DFT results

[r²SCAN+rVV10] CsTlF2 [C2/c]: pressure dependence of the mean index of refraction d⟨n⟩/dP = 30.22 10⁻³ per GPa, stress-optical constant C_max = 26.4 per TPa, maximum acousto-optical figure of merit n⁶p²/(ρv³) for longitudinal sound waves = 38.6 10⁻¹⁵ s³/kg, maximum n⁷p²/(ρv) for Brillouin scattering = 270.2 10⁻⁹ m² s/kg
[r²SCAN+rVV10] PbCl2-type SnCl2: pressure dependence of the mean index of refraction d⟨n⟩/dP = 76.47 10⁻³ per GPa, stress-optical constant C_max = 47.68 per TPa, maximum acousto-optical figure of merit n⁶p²/(ρv³) for longitudinal sound waves = 285.91 10⁻¹⁵ s³/kg, maximum n⁷p²/(ρv) for Brillouin scattering = 2234 10⁻⁹ m² s/kg
[r²SCAN+rVV10] K2 O4 W1 [C2/m]: pressure dependence of the mean index of refraction d⟨n⟩/dP = 14.20 10⁻³ per GPa, maximum acousto-optical figure of merit n⁶p²/(ρv³) for longitudinal sound waves = 9.40 10⁻¹⁵ s³/kg, maximum n⁷p²/(ρv) for Brillouin scattering = 144.2 10⁻⁹ m² s/kg
[r²SCAN+rVV10] As1 H2 Na1 [C2]: pressure dependence of the mean index of refraction d⟨n⟩/dP = 42.37 10⁻³ per GPa, stress-optical constant C_max = 50.25 per TPa, maximum acousto-optical figure of merit n⁶p²/(ρv³) for longitudinal sound waves = 107.89 10⁻¹⁵ s³/kg, maximum n⁷p²/(ρv) for Brillouin scattering = 1090 10⁻⁹ m² s/kg
[r²SCAN+rVV10] Cs2S2 [P63/mmc]: pressure dependence of the mean index of refraction d⟨n⟩/dP = 69.06 10⁻³ per GPa, stress-optical constant C_max = 23 per TPa, maximum acousto-optical figure of merit n⁶p²/(ρv³) for longitudinal sound waves = 167.66 10⁻¹⁵ s³/kg, maximum n⁷p²/(ρv) for Brillouin scattering = 563.6 10⁻⁹ m² s/kg
[r²SCAN+rVV10] CaPbClF3 [P4/nmm]: pressure dependence of the mean index of refraction d⟨n⟩/dP = 7.24 10⁻³ per GPa, stress-optical constant C_max = 5.9 per TPa, maximum acousto-optical figure of merit n⁶p²/(ρv³) for longitudinal sound waves = 4.05 10⁻¹⁵ s³/kg, maximum n⁷p²/(ρv) for Brillouin scattering = 107.6 10⁻⁹ m² s/kg
[r²SCAN+rVV10] Au1 In1 S2 [R-3m]: pressure dependence of the mean index of refraction d⟨n⟩/dP = 6.84 10⁻³ per GPa, maximum acousto-optical figure of merit n⁶p²/(ρv³) for longitudinal sound waves = 4.79 10⁻¹⁵ s³/kg, maximum n⁷p²/(ρv) for Brillouin scattering = 169.8 10⁻⁹ m² s/kg
[r²SCAN] Ca1 F6 Te1 [P1]: pressure dependence of the mean index of refraction d⟨n⟩/dP = 20.37 10⁻³ per GPa, maximum acousto-optical figure of merit n⁶p²/(ρv³) for longitudinal sound waves = 14.86 10⁻¹⁵ s³/kg, maximum n⁷p²/(ρv) for Brillouin scattering = 192.6 10⁻⁹ m² s/kg
[r²SCAN+rVV10] As1 O6 Sb3 [P-1]: pressure dependence of the mean index of refraction d⟨n⟩/dP = 45.03 10⁻³ per GPa, stress-optical constant C_max = 22.63 per TPa, maximum acousto-optical figure of merit n⁶p²/(ρv³) for longitudinal sound waves = 83.3 10⁻¹⁵ s³/kg, maximum n⁷p²/(ρv) for Brillouin scattering = 1209.4 10⁻⁹ m² s/kg
[r²SCAN+rVV10] Br2 H1 K1 [I4/mcm]: pressure dependence of the mean index of refraction d⟨n⟩/dP = 34.59 10⁻³ per GPa, stress-optical constant C_max = 19.6 per TPa, maximum acousto-optical figure of merit n⁶p²/(ρv³) for longitudinal sound waves = 25.01 10⁻¹⁵ s³/kg, maximum n⁷p²/(ρv) for Brillouin scattering = 393.9 10⁻⁹ m² s/kg
[r²SCAN] Cd1 Na6 O4 [P6_3mc]: pressure dependence of the mean index of refraction d⟨n⟩/dP = -6.07 10⁻³ per GPa, stress-optical constant C_max = 4 per TPa, maximum acousto-optical figure of merit n⁶p²/(ρv³) for longitudinal sound waves = 2.26 10⁻¹⁵ s³/kg, maximum n⁷p²/(ρv) for Brillouin scattering = 90.4 10⁻⁹ m² s/kg
[PBEsol] I5 K1 O13 [C2]: pressure dependence of the mean index of refraction d⟨n⟩/dP = 57.53 10⁻³ per GPa, stress-optical constant C_max = 51.35 per TPa, maximum acousto-optical figure of merit n⁶p²/(ρv³) for longitudinal sound waves = 125.65 10⁻¹⁵ s³/kg, maximum n⁷p²/(ρv) for Brillouin scattering = 1954.2 10⁻⁹ m² s/kg